DFT results

formula & symmetry & case & method & remark & result \\
\hline
4H-SiC & - & vanadium substituting for Si adjacent to a missing Si atom, lowest formation energy configuration for each q & DD-r2SCAN & the spin is unsure; not checked against measurements & relaxation volume for q = -1, E$_F$ at the VBM 4.5 Å³; relaxation volume in charge state -1 with the Fermi level at the conduction band minimum 4.1 Å³; rate of change of the formation energy with equibiaxial tensile strain in (001), charge -1, Fermi level at the top of the valence band -93 meV/%; rate of change of the formation energy with uniaxial-stress tensile strain along [100], q = -1, Fermi energy at the valence band edge, lowest value over orientations -65 meV/%; max ∂E$_{form}$/∂ε for [100] uniaxial stress, tension positive, maximum taken over orientations, charge state q = -1, ε$_F$ = VBM -23 meV/% \\
wurtzite AlN & - & Be substituting for Al adjacent to Si substituting for Al (BeAl–SiAl), lowest formation energy configuration for each q & DD-r2SCAN & not checked against measurements & relaxation volume for q = +1, E$_F$ at the VBM -4.7 Å³; relaxation volume in charge state +1 with the Fermi level at the conduction band minimum 2.3 Å³; rate of change of the formation energy with equibiaxial tensile strain in (001), charge +1, Fermi level at the top of the valence band 251 meV/%; rate of change of formation energy with axial tensile strain, stress applied along [100] only, charge +1, electron chemical potential at the valence band maximum 89 meV/% \\
bixbyite Y$_2$O$_3$ & - & interstitial Ru ($\mathrm{Ru_{i}}$), at the lowest point of the migration energy curve & DFT-PBEsol & not checked against measurements & relaxation volume for q = +1, E$_F$ at the VBM 7.7 Å³; relaxation volume in charge state +1 with the Fermi level at the conduction band minimum 11.7 Å³ \\
HfZrO4 & Pc & Ga on Hf's site next to Ta on Hf's site, an ordered alloy, in its lowest form at each charge & DD-r2SCAN & not checked against measurements & relaxation volume for q = -1, E$_F$ at the VBM -1.6 Å³; relaxation volume in charge state -1 with the Fermi level at the conduction band minimum -3.8 Å³ \\
zinc-blende ZnSe & - & Li substituting for Zn adjacent to N substituting for Se (LiZn–NSe), lowest formation energy configuration for each q & DFT-HSE06 & not checked against measurements & relaxation volume for q = -1, E$_F$ at the VBM -19.8 Å³; relaxation volume in charge state -1 with the Fermi level at the conduction band minimum -31.3 Å³; rate of change of the formation energy with equibiaxial tensile strain in (001), charge -1, Fermi level at the top of the valence band 65 meV/%; rate of change of the formation energy with uniaxial-stress tensile strain along [110], q = -1, Fermi energy at the valence band edge, lowest value over orientations 24 meV/%; max ∂E$_{form}$/∂ε for [110] uniaxial stress, tension positive, maximum taken over orientations, charge state q = -1, ε$_F$ = VBM 41 meV/% \\
zinc-blende GaAs & F-43m & N on As's site next to Si on Ga's site, in its lowest form at each charge & DFT-HSE06 & - & relaxation volume for q = -1, E$_F$ at the VBM -25.5 Å³; relaxation volume in charge state -1 with the Fermi level at the conduction band minimum -44.4 Å³; lower bound over defect orientations of the formation energy change per unit tensile biaxial strain in the (001) plane, charge -1, Fermi level at VBM 106 meV/%; largest (most positive) strain derivative of the formation energy among defect orientations, (001) biaxial tension, charge state -1, Fermi level at the valence band maximum 185 meV/%; rate of change of the formation energy with uniaxial-stress tensile strain along [110], q = -1, Fermi energy at the valence band edge, lowest value over orientations -25 meV/%; max ∂E$_{form}$/∂ε for [110] uniaxial stress, tension positive, maximum taken over orientations, charge state q = -1, ε$_F$ = VBM 129 meV/% \\
monoclinic ZrO$_2$ & - & vanadium substituting for Zr, lowest formation energy configuration for each q & DFT-HSE06 & not checked against measurements & relaxation volume for q = -1, E$_F$ at the VBM -3.7 Å³; relaxation volume in charge state -1 with the Fermi level at the conduction band minimum -3.2 Å³ \\
wurtzite ZnO & - & In substituting for Zn adjacent to Li substituting for Zn (InZn–LiZn), lowest formation energy configuration for each q & DFT-HSE06 & not checked against measurements & Ω$_{rel}$ at q = 0 3.4 Å³; dE_f/dε for biaxial strain in the (001) plane, tension positive, q = 0 -59 meV/%; strain derivative of the defect formation energy for uniaxial stress along [100] (tensile strain positive), charge state 0, minimum over defect orientations -18 meV/%; dE_f/dε for uniaxial stress ∥ [100] (ε > 0 in tension, q = 0, max. over orientations) -15 meV/% \\